First-principles data

With DFT-r2SCAN, we obtain for YZrRu₂ (P4/mmm, no. 123) a width of the energy range where the principal components of Re ε differ in sign of 0.00 eV and an average interband contribution to Im(ε) in the 800–2500 nm range of 17. With DFT-r2SCAN, we obtain for Sr₂Pd₃Ge (R3̄m, no. 166) a width of the energy range where the principal components of Re ε differ in sign of 0.00 eV and an average interband contribution to Im(ε) in the 800–2500 nm range of 34. Calculations on Ca3Te2 (R-3m) with r2SCAN+rVV10 yield a width of the energy range where the principal components of Re ε differ in sign of 0.84 eV and an average interband contribution to Im(ε) in the 800–2500 nm range of 3.5. Calculations on CrMnPd₄Ga₂ (P4/mmm, no. 123) with DFT-r2SCAN yield a width of the energy range where the principal components of Re ε differ in sign of 0.00 eV and an average interband contribution to Im(ε) in the 800–2500 nm range of 34. With DFT-r2SCAN, we obtain for BaPdPtAu₃ (P6̄m2, no. 187) a width of the energy range where the principal components of Re ε differ in sign of 0.00 eV and an average interband contribution to Im(ε) in the 800–2500 nm range of 22. Calculations on LaAu₃Al₂ (Cmmm, no. 65) with DFT-r2SCAN yield a width of the energy range where the principal components of Re ε differ in sign of 0.00 eV and an average interband contribution to Im(ε) in the 800–2500 nm range of 23. Calculations on SrNi₂Al (P6₃/mmc, no. 194) with DFT-r2SCAN yield a width of the energy range where the principal components of Re ε differ in sign of 0.28 eV and an average interband contribution to Im(ε) in the 800–2500 nm range of 13. Calculations on Y₂Mg₃Ga₂ (C2/m, no. 12) with DFT-r2SCAN yield a width of the energy range where the principal components of Re ε differ in sign of 0.00 eV and an average interband contribution to Im(ε) in the 800–2500 nm range of 34. With DFT-r2SCAN, we obtain for Ca₅Au₆Zn (Immm, no. 71) a width of the energy range where the principal components of Re ε differ in sign of 0.00 eV and an average interband contribution to Im(ε) in the 800–2500 nm range of 32. With DFT-r2SCAN, we obtain for LaAgSn2 (P4/nmm) a width of the energy range where the principal components of Re ε differ in sign of 0.00 eV and an average interband contribution to Im(ε) in the 800–2500 nm range of 41. With r2SCAN+rVV10, we obtain for Cu₂Sb (C2/m, no. 12) a width of the energy range where the principal components of Re ε differ in sign of 0.00 eV and an average interband contribution to Im(ε) in the 800–2500 nm range of 45. With DFT-r2SCAN, we obtain for Ni₇Zn₂Ga₃ (Fmmm, no. 69) a width of the energy range where the principal components of Re ε differ in sign of 0.00 eV and an average interband contribution to Im(ε) in the 800–2500 nm range of 34. Calculations on Bi2MgO5 (Cmcm) with DFT-r2SCAN yield a width of the energy range where the principal components of Re ε differ in sign of 1.00 eV and an average interband contribution to Im(ε) in the 800–2500 nm range of 1.5. With r2SCAN+rVV10, we obtain for Ba₂SrPd (Immm, no. 71) a width of the energy range where the principal components of Re ε differ in sign of 0.00 eV and an average interband contribution to Im(ε) in the 800–2500 nm range of 27. With DFT-r2SCAN, we obtain for La₄Ni₂In₅ (P2/m, no. 10) a width of the energy range where the principal components of Re ε differ in sign of 0.00 eV and an average interband contribution to Im(ε) in the 800–2500 nm range of 41. Calculations on Mg₃Pd₇Si₄ (C2/m, no. 12) with DFT-r2SCAN yield a width of the energy range where the principal components of Re ε differ in sign of 0.00 eV and an average interband contribution to Im(ε) in the 800–2500 nm range of 42. With DFT-r2SCAN, we obtain for Y2In3Si2 (C2/m) a width of the energy range where the principal components of Re ε differ in sign of 0.00 eV and an average interband contribution to Im(ε) in the 800–2500 nm range of 42. Calculations on LaPd₃Ge₂ (P6₃/mmc, no. 194) with DFT-r2SCAN yield a width of the energy range where the principal components of Re ε differ in sign of 0.00 eV and an average interband contribution to Im(ε) in the 800–2500 nm range of 30. Calculations on NbPt4Be3 (P4/mmm) with DFT-r2SCAN yield a width of the energy range where the principal components of Re ε differ in sign of 0.00 eV and an average interband contribution to Im(ε) in the 800–2500 nm range of 28. Calculations on Co₅Zn₂AlB₂ (P4/mbm, no. 127) with DFT-r2SCAN yield a width of the energy range where the principal components of Re ε differ in sign of 0.00 eV and an average interband contribution to Im(ε) in the 800–2500 nm range of 29. With DFT-r2SCAN, we obtain for HoCu₄Al₈ (I4/mmm, no. 139) a width of the energy range where the principal components of Re ε differ in sign of 0.00 eV and an average interband contribution to Im(ε) in the 800–2500 nm range of 59. With DFT-r2SCAN, we obtain for Ca2Au3Zn4Al (P-4m2) a width of the energy range where the principal components of Re ε differ in sign of 0.00 eV and an average interband contribution to Im(ε) in the 800–2500 nm range of 38. Calculations on Ca6RhAu5 (Immm) with DFT-r2SCAN yield a width of the energy range where the principal components of Re ε differ in sign of 0.00 eV and an average interband contribution to Im(ε) in the 800–2500 nm range of 14. With DFT-r2SCAN, we obtain for SrAu₂InGa (P4/nmm, no. 129) a width of the energy range where the principal components of Re ε differ in sign of 0.00 eV and an average interband contribution to Im(ε) in the 800–2500 nm range of 45.